First-principles data

HSE06+BSE gives Bi2TaNbO8 (space group #5) a refractive index at 589 nm including excitonic effects of 2.669.
HSE06+BSE gives BaHCl (space group P4/nmm) a refractive index at 589 nm including excitonic effects of 1.993.
HSE06+BSE predicts that Zn2BiSbO6 (space group #148) has a refractive index at 589 nm including excitonic effects of 2.314.
HSE06+BSE gives ordered Ga0.5Al0.5N (space group #31) (-4.5% biaxial (001) strain at constant perpendicular cell length) a refractive index at 589 nm including excitonic effects of 2.241.
G0W0+BSE gives LiZn2InO4 (space group #121) a refractive index at 589 nm including excitonic effects of 2.082.
HSE06+BSE predicts that ordered Hf0.5Zr0.5O2 (space group #88) has a refractive index at 589 nm including excitonic effects of 2.274.
HSE06+BSE gives SiC (space group #136) a refractive index at 589 nm including excitonic effects of 2.672. Measurements on SiC (phase not stated) find a refractive index of 2.65 (visible).
HSE06+BSE gives NaLiSrBr4 (space group #8) (external pressure of 2 GPa) a refractive index at 589 nm including excitonic effects of 1.933.